DFT results

rev-vdW-DF2 run on hexagonal Ge2Bi2Te5, biaxially strained by -2.4% in the (0001) plane, cell otherwise fixed finished: E(ε) − E(0) = 11.77 meV per atom, mean in-plane stress (negative in compression) = -2.589 GPa
PET-OMat-S (machine-learned potential) run on V5Ru4Co (P4/mmm), -0.75% biaxial strain in the (001) plane finished: E(ε) − E(0) = 0.909 meV per atom, mean in-plane stress (negative in compression) = -1.472 GPa